Calculated properties

| Formula | Space group | System | Theory | Remark | Result |
|---|---|---|---|---|---|
| m-HfO2(010) with TiN(001) top and bottom electrodes and 3.7 additional O atoms per nm² | - | Hf atom (bonded to 6 O at 1.99 to 2.27 Å; 3.4 Å from the defect's centre; 3.5 Å into the monoclinic HfO2(010) from the electrode's outer plane) at La on Hf's site (2.8 Å into the monoclinic HfO2(010) from the electrode's outer plane) in a stack | LAK ΔSCF on r2SCAN geometries | atoms' shifts narrowly missed their lab check; one small model of the interface; the shift's zero is unsure by a few tenths of an eV; the frozen core made Hf's shifts 21% too large in test molecules | Hf 4f core-level shift relative to the mean binding energy 3 to 5.5 Å from the metal in defect-free monoclinic HfO2(010) -0.63 eV |
| oxygen vacancy near the a-SiO2/a-InGaZnO4 interface | - | 0.8 Å into the amorphous InGaZnO4 from interface 1, total charge +2, reaction: among the atoms of H in the O vacancy + H on a nearby anion, a step that breaks Zn-O, Zn-O, O-H and Si-H and forms Ga-O, Zn-O, Zn-O, O-H and Si-H | HSE06 | one path at one site in one model; may include a change elsewhere in the stack; only one step of a longer route, starting from an intermediate; the reactants have a lower arrangement; not checked against measurements | ΔE_rxn 0.10 eV |
| Q³ α-cristobalite SiO2(101) surface (4.9 SiOH nm⁻²) | - | band of the O-H stretch of OH bonded to Si (one mode per cell) at the reacting site before the step O-Ru(C5H5)(CO)2* + H2O → O-Ru(OH)(CO)2* + CpH (earlier: RuCpEt(CO)2 binds at O-H and loses Et as C2H6), 1.6 nm² cell | rev-vdW-DF2 | not checked against measurements | I_IR per cell (E ⊥ surface) 2.5 km/mol |
| amorphous In-Ga-Zn-O (In:Ga:Zn = 1:2:1) | - | Ga atom (with a share of the trapped electrons; neighbours O at 1.92, 1.92 and 1.99 Å; nearest metal In at 2.72 Å; 2.61 Å from the defect) at interstitial H (charge -1; as a hydroxyl; nearest metals Ga at 2.3 Å, Ga at 2.4 Å, In at 2.5 Å, Ga at 2.6 Å and In at 2.9 Å) | HSE06 on r2SCAN geometries | such values missed their lab check; a learned potential made the glass; metals trap two of the electrons, and in HSE06 such forms are almost never as stable as charge +1; includes a lasting rearrangement of the glass | C_Q(⁷¹Ga) 24.6 MHz; quadrupolar asymmetry 0.64 |
| reaction HI* → H* + I* on Ru(0001) precovered with 1.3 cod per nm² | - | 1.59 nm² cell, cod: 1,5-cyclooctadiene | harmonic transition-state theory on r2SCAN+rVV10//rev-vdW-DF2 | the same calculation in rev-vdW-DF2 missed its lab check on clean surfaces' barriers; the saddle is mainly another motion than the bond's breaking | decadic logarithm of the forward rate coefficient in s⁻¹ at 200 °C 10.9; decadic logarithm of the forward rate coefficient in s⁻¹ at 300 °C 11.3; decadic logarithm of the forward rate coefficient in s⁻¹ at 400 °C 11.6; log10 of the backward rate constant in site⁻¹ s⁻¹ at 300 °C and unit coverages -10.6 |
| m-hafnium oxide | - | Ca–Nb defect pair (Ca_Hf–Nb_Hf), charge 0, spin 1/2, about C1 symmetry, nucleus: Ca with 7 O at 2.21 to 2.40 Å, part of the defect, 2.27 Å from the atom with the most spin | HSE06 | this charge is never the stable one; the isotropic part lacks core polarization | isotropic hyperfine coupling constant a_iso of ⁴³Ca 1.03 MHz; anisotropic ⁴³Ca hyperfine constant b (A∥ = a + 2b) -0.49 MHz |
| β-Si3N4(0001) with 6.0 OH and 6.0 NH per nm² | - | etch step (*N)2SiF2 + HF(g) → (*N)SiF3 + *NH (HF breaking the Si-N back bond; once the site has reacted with 1 HF; the site also has a dative bond to *NH2), 1.50 nm² cell | HSE06-D3(BJ)//r2SCAN+rVV10 | r2SCAN+rVV10 missed its lab check on barriers; the saddle covers only part of the step; the surface is metastable, as it has a lower form | reaction barrier measured from the adsorbed initial state 0.85 eV; E(TS) − E(separated reactants) 0.20 eV; reverse barrier 1.04 eV |
| strontium fluoride | Fm-3m, #225 | fluorite-type structure, in shear on (001) along [110], other stresses relaxed | r2SCAN | not checked against measurements; approximate; only a few wavevectors were tested | Cauchy stress at the first lattice instability (soft-phonon type) 5.89 GPa; engineering shear strain at the onset of instability 21.8 % |
| adsorbate-free cubic-phase TaN(100) with structural distortion | - | surface Ta atom (bonded to 5 N, and to N of the adsorbate; 0.5 Å below the adsorbate-free surface's top heavy atom; one of 3 alike) beside intact adsorbed ZrCp(NMe2)3, coverage 0.65 per nm² | PBEsol ΔSCF on r2SCAN+rVV10 geometries | its lab check passed, but had no case like this; the thin slab distorts; the surface is metastable, as it has a lower form; the slab is probably too thin, so it may be 0.4 eV off; its calibration, in a metal, may not carry over | Ta 4f7/2 core-level binding energy relative to E_F (calibrated against one experimental peak) 23.75 eV |
| amorphous In-Ga mixed oxide with a molar In-to-Ga ratio of 1:1 | - | In atom (with a share of the trapped electrons; neighbours O at 2.13 and 2.21 Å; nearest metal Ga at 3.15 Å; 2.82 Å from the defect) at interstitial H (charge -1; as a hydroxyl; nearest metals Ga at 2.4 Å, In at 2.7 Å, In at 2.8 Å, Ga at 3.0 Å and Ga at 3.1 Å) | r2SCAN | such values missed their lab check, which had only other elements; a learned potential made the glass; it may ionize in a larger cell; metals trap two of the electrons, and in HSE06 such forms are almost never as stable as charge +1 | quadrupole coupling constant C_Q of ¹¹⁵In 362 MHz; quadrupolar asymmetry 0.63 |
| gaseous Mo(NtBu)2(NMe2)2 | - | name: bis(tert-butylimido)bis(dimethylamido)molybdenum | G0W0@ωB97X-D3(BJ)//ωB97X-D3(BJ) | not checked against measurements | binding energy of occupied level 7 counted down from the HOMO, degenerate levels counted once 11.7 eV; binding energy of occupied level 8 counted down from the HOMO, degenerate levels counted once 12.1 eV; binding energy of occupied level 9 counted down from the HOMO, degenerate levels counted once 12.4 eV; binding energy of occupied level 10 counted down from the HOMO, degenerate levels counted once 12.7 eV; binding energy of occupied level 11 counted down from the HOMO, degenerate levels counted once 12.8 eV; binding energy of occupied level 12 counted down from the HOMO, degenerate levels counted once 12.9 eV |
| amorphous In-Ga-Zn-O (In:Ga:Zn = 1:4:1) | - | O atom (of those within 4 Å) whose 1s level changes most at an O vacancy (charge 0) | HSE06 ΔSCF on r2SCAN geometries | not checked against measurements; a learned potential made the glass; some sites may ionize in a larger cell; some sites include a lasting rearrangement of the glass | mean O 1s binding energy of 32 sites minus that of all O atoms in the defect-free film -0.12 eV; lowest O 1s core-level shift among 32 sites, relative to the mean O 1s binding energy of the defect-free film -1.23 eV; shift in O 1s core-electron binding energy (ΔCEBE) from the O average of the film without defects, maximum of 32 sites 0.94 eV; 1-sigma scatter of the oxygen 1s core-electron binding energy shift (ΔCEBE) across 32 sites 0.55 eV; average O 1s chemical shift for oxygen bonded to 3 Ga (8 sites, relative to the mean oxygen binding energy in the defect-free film) 0.08 eV; relative O 1s binding energy (O mean in the defect-free film set to zero), mean across the 8 sites with 1 In + 2 Ga coordination 0.06 eV |